DFT results

A surface Hf atom (bonded to 6 O, and to Br of the adsorbate; 1.5 Å below the adsorbate-free surface's top heavy atom) beside the adsorbed product of the step O-HfBr3* + H2O → O-HfBr2(OH)* + HBr (earlier: HfBr4 binds at O-H and loses Br as HBr) on HfO2(-111) (monoclinic, hydroxylated, 2.3 terminal OH nm⁻² + 2.3 bridging OH nm⁻²) (θ = 0.76 nm⁻²) was studied in r2SCAN on r2SCAN+rVV10 geometries (remark: the product may have lower forms), where its Bader charge of Hf (ground state) equals 2.65 e and its Bader charge of Hf (with the core hole, counting its charge) equals 2.75 e.